HSE06, as a correction to r²SCAN+rVV10 gives the (001) surface of BaSnF4 (P4/nmm) an IP (HSE06) of 6.11 eV and a depth of the HSE06 conduction band edge below the vacuum level at the most stable surface of 1.69 eV.
HSE06, as a correction to r²SCAN+rVV10 predicts that chalcopyrite CuGaTe2 (110) (I-42d, No. 122) has an IP (HSE06) of 5.11 eV and a depth of the HSE06 conduction band minimum below the vacuum level of 3.54 eV.
HSE06, as a correction to r²SCAN+rVV10 gives the (110) surface of BeGeAs2 (I-42d) an IP (HSE06) of 5.31 eV and a depth of the HSE06 conduction band edge below the vacuum level at the most stable surface of 4.09 eV.
HSE06, as a correction to r²SCAN+rVV10 gives the (001) surface of Li2CaGeO4 (I-42m) an IP (HSE06) of 6.11 eV and a depth of the HSE06 conduction band edge below the vacuum level at the most stable surface of -0.06 eV.
HSE06, as a correction to r²SCAN+rVV10 gives BiSbTe2S (0001) (R3m, No. 160) (remark: from the mean of two unlike faces) an IP (HSE06) of 5.10 eV and a depth of the HSE06 conduction band minimum below the vacuum level of 4.46 eV.
HSE06, as a correction to r²SCAN+rVV10 gives ordered ZnTe0.25Se0.5S0.25 (110) (I-42m, No. 121) an IP (HSE06) of 6.12 eV and a depth of the HSE06 conduction band minimum below the vacuum level of 3.60 eV.
HSE06, as a correction to r²SCAN+rVV10 gives K2TiTeO6 (0001) (P-31c, No. 163) (against: water) an IP (HSE06) of 4.54 eV and a depth of the HSE06 conduction band minimum below the vacuum level of 0.56 eV.
HSE06, as a correction to r²SCAN+rVV10 gives LaPrCr2O6 (010) (Pmc21, No. 26) (remark: 4f levels left out) an IP (HSE06) of 6.19 eV and a depth of the HSE06 conduction band minimum below the vacuum level of 1.77 eV.
HSE06, as a correction to r²SCAN+rVV10 predicts that the (0001) surface of Rb2GeTeO6 (R3) has an IP (HSE06) of 4.13 eV and a depth of the HSE06 conduction band minimum below the vacuum level of -0.53 eV.
HSE06, as a correction to r²SCAN+rVV10 predicts that scheelite SrWO4 (001) has an IP (HSE06) of 8.34 eV and a depth of the HSE06 conduction band edge below the vacuum level at the most stable surface of 2.28 eV.
HSE06, as a correction to r²SCAN gives Hf3SnO8 (11-2) (P-1, No. 2) (against: GaAs) an IP (HSE06) of 7.87 eV and a depth of the HSE06 conduction band minimum below the vacuum level of 2.88 eV.
HSE06, as a correction to r²SCAN+rVV10 gives Ba2SiTe2S2 (10-1) (P21/m, No. 11) an IP (HSE06) of 4.43 eV and a depth of the HSE06 conduction band edge below the vacuum level at the most stable surface of 2.14 eV.